Simulation summary

| Formula | System | Method | Remark | Result |
|---|---|---|---|---|
| the reaction BH2N(C(CH3)(NCH3))(CH3)* → Me-amd* + BH2* on Ru(10-15) | Me-amd: N,N'-dimethylacetamidinate | harmonic transition-state theory on RPBE//rev-vdW-DF2 | - | log10 of the forward rate coefficient in s⁻¹ at 200 °C 9.6; log10 of the forward rate coefficient in s⁻¹ at 300 °C 10.3; log10 of the forward rate coefficient in s⁻¹ at 400 °C 10.9; log10 of the reverse rate constant in s⁻¹ at 300 °C, per site at unit coverages 2.1; log10 of the reaction probability per incident gas molecule at 300 °C 0.0 |
| the reaction MoF6* + H* → MoF5* + HF* on Mo(321) precovered with 10.8 H per nm² | 1.11 nm² cell | harmonic transition-state theory on optB88-vdW//rev-vdW-DF2 | the same calculation in rev-vdW-DF2 missed its lab check on clean surfaces' barriers; an adsorbed state may be short-lived; a ligand has nearly left the adsorbed molecule; the barrier may be too low, as DFT didn't follow the whole path; only an estimate, as no saddle converged; may be too fast, as any rise to the separated fragments isn't counted | log10 k$_{fwd}$ (s⁻¹ per site, unit coverages) at 200 °C -2.4; log10 k$_{fwd}$ (s⁻¹ per site, unit coverages) at 300 °C 0.5; log10 k$_{fwd}$ (s⁻¹ per site, unit coverages) at 400 °C 2.5 |